compound, case, functional, remark, result
amorphous SiO2 surface with OH at an areal density of 4.1 nm⁻², "N atom (bonded to 2 C and Zr; one of 3 alike) of intact adsorbed Zr(NMe2)4, areal coverage of 0.69 per square nanometer", PBEsol ΔSCF on r2SCAN+rVV10 geometries, "not checked against measurements; one small patch, and a learned potential made the glass; the surface is metastable, as it has a lower form; at best metastable, as a reacted form is lower", core-level N 1s binding-energy shift (relative to N bonded to 2 C and Zr in gaseous Zr(NMe2)4) -0.06 eV
β-trisilicon tetranitride, "substitutional Cd impurity at the Si site (CdSi), charge -2, atom: N with 2 Si at 1.63 to 1.64 Å and 1 Cd at 2.07 Å, 2.1 Å from the defect", PBEsol ΔSCF on r2SCAN geometries, such values missed their lab check, core-level N 1s binding-energy shift (relative to the same site in the perfect crystal) -2.49 eV; core-level N 1s binding-energy shift (relative to the mean over N's sites in the perfect crystal) -2.39 eV